Computed values

Compound	Space group	System	Method	HSE06+SOC band gap of the bands used [eV]
BaCaSn	Pnma	-	r2SCAN's bands fitted to HSE06's (with spin-orbit coupling)	0.56
ZnAl2O4 spinel	Fd-3m	-	r2SCAN's bands fitted to HSE06's (with spin-orbit coupling)	5.98
In4SnTe7	Pmn21	-	r2SCAN's bands fitted to HSE06's (with spin-orbit coupling)	1.42
MgHg2Se3	Imm2	-	r2SCAN's bands fitted to HSE06's (with spin-orbit coupling)	0.89
beta-Ga2O3	C2/m	-	r2SCAN's bands fitted to HSE06's (with spin-orbit coupling)	4.18
KTiPSe5	C2/m	-	r2SCAN's bands fitted to HSE06's (with spin-orbit coupling)	1.63
Sr2PBr	R-3m	-	r2SCAN's bands fitted to HSE06's (with spin-orbit coupling)	2.20
Cd4ZnSe5	R3m	-	r2SCAN's bands fitted to HSE06's (with spin-orbit coupling)	1.45
In2AsP	I-42d	-	r2SCAN's bands fitted to HSE06's (with spin-orbit coupling)	1.06
HgBeSe2	I-42d	temperature: 300, bands: hse06, carriers: electrons, doping: 19	r2SCAN's bands fitted to HSE06's (with spin-orbit coupling)	1.79
AgZn2InTe4	I-42m	-	r2SCAN's bands fitted to HSE06's (with spin-orbit coupling)	1.22
FeAsTe	P21/c	-	r2SCAN's bands fitted to HSE06's (with spin-orbit coupling)	1.47
GeTe2	P21/c	temperature: 900, bands: hse06, carriers: holes, doping: 19	r2SCAN's bands fitted to HSE06's (with spin-orbit coupling)	0.36
Zn2WO4	C2/c	-	r2SCAN's bands fitted to HSE06's (with spin-orbit coupling)	1.83
Au2TeS	Cm	-	r2SCAN's bands fitted to HSE06's (with spin-orbit coupling)	0.23
SrCu2GeSe4	Ama2	-	r2SCAN's bands fitted to HSE06's (with spin-orbit coupling)	1.70
chalcopyrite zinc silicon phosphide	I-42d	-	r2SCAN's bands fitted to HSE06's (with spin-orbit coupling)	2.00
orthorhombic tin tungstate	-	-	r2SCAN's bands fitted to HSE06's (with spin-orbit coupling)	2.05
MgCdSe2	P-4m2	-	r2SCAN's bands fitted to HSE06's (with spin-orbit coupling)	2.31
Ag2InGaO4	P-3m1	-	r2SCAN's bands fitted to HSE06's (with spin-orbit coupling)	1.74
RbCuHfSe3	Cmcm	temperature: 600, bands: hse06, carriers: electrons, doping: 19	r2SCAN's bands fitted to HSE06's (with spin-orbit coupling)	1.12
BiScO4	P2/c	-	r2SCAN's bands fitted to HSE06's (with spin-orbit coupling)	2.67
HfSnO4	Cmmm	-	r2SCAN's bands fitted to HSE06's (with spin-orbit coupling)	4.16
Ag2In2Te3S	C2	-	r2SCAN's bands fitted to HSE06's (with spin-orbit coupling)	0.94
wurtzite-derived Mg2PN3	-	-	r2SCAN's bands fitted to HSE06's (with spin-orbit coupling)	5.11
AgZn3InS5	P1	-	r2SCAN's bands fitted to HSE06's (with spin-orbit coupling)	2.41
NaGaW2O8	C2/c	temperature: 900, bands: hse06, carriers: electrons, doping: 19	r2SCAN's bands fitted to HSE06's (with spin-orbit coupling)	4.63
columbite magnesium niobate	-	-	r2SCAN's bands fitted to HSE06's (with spin-orbit coupling)	5.20
Ag2CdSiTeS3	Cm	-	r2SCAN's bands fitted to HSE06's (with spin-orbit coupling)	1.49
CuInSnS4 thiospinel	Imma	-	r2SCAN's bands fitted to HSE06's (with spin-orbit coupling)	1.32
Zn2TeSe	I-42d	-	r2SCAN's bands fitted to HSE06's (with spin-orbit coupling)	1.95
SnGeO4	Cmmm	-	r2SCAN's bands fitted to HSE06's (with spin-orbit coupling)	3.06